Q: What does HSE06 give for MgSrCl4 [#123]?
A: The computed lowest direct bandgap is 4.467 eV.

Task: estimate the HSE06 result for TaNbV2O10 [Pm] (+2.4% biaxial strain in the (100) plane, other dimensions held).
Answer: computed lowest direct bandgap 3.203 eV

Q: What does r²SCAN0 give for InScN2 [#123] (uniaxial strain ∥ [110]: +0.5%)?
A: The computed lowest direct bandgap is 2.967 eV.

Q: What does r2SCAN give for VMgAsO6 [#8] (at 3 GPa)?
A: The computed lowest direct bandgap is 2.587 eV.

Task: estimate the r2SCAN result for TiZr2Ba3O9 [#123] (uniaxial strain ∥ [110]: -0.5%).
Answer: computed lowest direct bandgap 2.426 eV

Task: estimate the PBEsol result for ZnHgS2 [#156] (ε_biax = +2% in the (11-20) plane).
Answer: computed lowest direct bandgap 0.213 eV

Task: estimate the HSE06@PBE result for NaLaHf2O6 [Amm2].
Answer: computed lowest direct bandgap 5.940 eV

Q: What does PBE+D4 give for Al2Se3 [R3] (+2.25% biaxial strain in the (0001) plane)?
A: The computed lowest direct bandgap is 0.985 eV.
Measurements on unstrained Al2Se3 (defect wurtzite, P63mc) find a band gap of 3.1 eV (300 K).

Task: estimate the HSEsol result for a sheet of GaInSe2.
Answer: computed lowest direct bandgap 2.605 eV

Q: What does PBE give for SnSi3O8 [#5]?
A: The computed lowest direct bandgap is 3.393 eV.

Q: What does HSE06@PBE give for zinc orthotellurate [#146] (ε_biax = -1.2% in the (0001) plane)?
A: The computed lowest direct bandgap is 3.150 eV.

Task: estimate the GW (G₀W₀@PBE) result for CdMgSSe [Pmm2].
Answer: computed lowest direct bandgap 2.735 eV